Computed values

low-density amorphous InGaZnO$_{4}$ (4.75 g/cm³), O atom (neighbours Ga at 1.77 Å (which has 4 O), Ga at 1.79 Å (4 O); 2.46 Å from the defect) at an O vacancy (charge 0; the missing O was bonded to 1 In, 2 Ga and 1 Zn; nearest metals Ga at 1.6 Å, In at 2.1 Å, Ga at 2.2 Å, Zn at 2.5 Å and Ga at 2.9 Å) by r²SCAN with a full core hole (remark: such values missed their lab check; a learned potential made the glass) => E$_{onset}$(with defect) − E$_{onset}$(without defect) for the same atom's O K-edge absorption -1.14 eV, shift of the intensity-weighted mean energy of the O K-edge absorption vs. the same atom with the defect absent -0.25 eV
amorphous mixed oxide of indium, gallium and zinc in the atomic proportions 3:2:1, O atom (neighbours In at 2.02 Å (which has 4 O), In at 2.09 Å (5 O), In at 2.16 Å (5 O); 2.61 Å from the defect) at an O vacancy (charge 0; the missing O was bonded to 1 In, 1 Ga and 1 Zn; nearest metals Zn at 1.6 Å, Ga at 1.6 Å, In at 2.2 Å, Ga at 3.2 Å and Ga at 3.7 Å) by r²SCAN with half a core hole (remark: such values missed their lab check; a learned potential made the glass) => E$_{onset}$(with defect) − E$_{onset}$(without defect) for the same atom's O K-edge absorption -0.46 eV, shift of the intensity-weighted mean energy of the O K-edge absorption vs. the same atom with the defect absent -0.16 eV
amorphous InGaO_x (In/Ga = 1/1), O atom (neighbours In at 2.22 Å (which has 5 O), In at 2.24 Å (5 O), Ga at 2.24 Å (5 O), In at 2.30 Å (5 O); 2.42 Å from the defect) at an O vacancy (charge +2; the missing O was bonded to 2 In and 1 Ga; nearest metals In at 1.9 Å, In at 2.3 Å, Ga at 2.6 Å, Ga at 3.1 Å and In at 3.2 Å) by r²SCAN with a full core hole (remark: such values missed their lab check; a learned potential made the glass) => E$_{onset}$(with defect) − E$_{onset}$(without defect) for the same atom's O K-edge absorption -0.07 eV, shift of the intensity-weighted mean energy of the O K-edge absorption vs. the same atom with the defect absent -0.20 eV
amorphous InGaO_x (In/Ga = 1/2), O atom (neighbours Ga at 1.84 Å (which has 4 O), In at 2.03 Å (4 O), In at 2.23 Å (4 O); 3.54 Å from the defect) at an O vacancy (charge 0; the missing O was bonded to 1 In and 2 Ga; nearest metals In at 1.6 Å, Ga at 1.7 Å, Ga at 2.4 Å, Ga at 3.2 Å and Ga at 3.7 Å) by r²SCAN with a full core hole (remark: such values missed their lab check; a learned potential made the glass) => E$_{onset}$(with defect) − E$_{onset}$(without defect) for the same atom's O K-edge absorption -0.74 eV, shift of the intensity-weighted mean energy of the O K-edge absorption vs. the same atom with the defect absent -0.04 eV